{"compound": "tetragonal Ta2ReB2 (tantalum rhenium boride)", "space_group": "P4/mbm", "system": "(211) facet", "method": "r2SCAN meta-GGA", "surface formation energy [J/m2]": 3.33}
{"compound": "orthorhombic LuNiAl2 intermetallic", "space_group": "Cmcm", "method": "r2SCAN meta-GGA", "atomic volume [Å³/atom]": 16.7}
{"compound": "hexagonal HfZrTi10 intermetallic", "space_group": "P-6m2", "method": "r2SCAN meta-GGA", "density [g/cm^3]": 5.67, "energy relative to the most stable decomposition products [meV atom⁻¹]": 57, "cohesive energy per atom [eV/atom]": 4.86, "density of states at the Fermi level [per eV per atom]": 0.77}
{"compound": "orthorhombic Ni5ZrO4(BO3)2", "space_group": "Pmc2_1", "method": "r²SCAN+U", "density [g/cm^3]": 5.27, "energy relative to the most stable decomposition products [meV atom⁻¹]": 51}
{"compound": "rhombohedral Cs8NaAu6 intermetallic", "space_group": "R-3", "method": "r2SCAN meta-GGA", "atomic volume [Å³/atom]": 44.8}
{"compound": "rhombohedral Th2C (thorium carbide)", "space_group": "R-3m", "system": "(10-17) facet", "method": "r2SCAN meta-GGA", "surface formation energy [J/m2]": 0.98}
{"compound": "monoclinic Ba2GdMoO6 (barium gadolinium molybdenum oxide)", "space_group": "C2/m", "method": "r²SCAN+U", "maximum atomic magnetic moment μ_max [μ_B]": 6.83, "saturation magnetization [T]": 0.00, "magnetic energy difference ΔE = E_other − E_FM (lowest-energy other order) [meV per magnetic atom]": -9}
{"compound": "cubic Ti6IrGa intermetallic", "space_group": "Pm-3", "method": "DFT-LDA", "bulk modulus K [GPa]": 159}